| Formula | Space group | Method | Remark | Calculated energy gap [eV] | measured |
|---|---|---|---|---|---|
| tetragonal NdVO4 | #141 | r2SCANh | 4f levels left out | 4.3 | optical gap = 3.72 eV (zircon, single crystal, 298 K, direct, from Urbach-edge fit, optical absorption) |
| NaFeMoO5 | C2/c | r²SCAN | - | 1.0 | - |
| alpha-AgGaO2 | #166 | HSE06 | - | 2.0 | band gap = 2.38 eV (α, delafossite) |
| (NH4)2B4O7 | Fdd2 | an optimally tuned hybrid | - | 8.4 | - |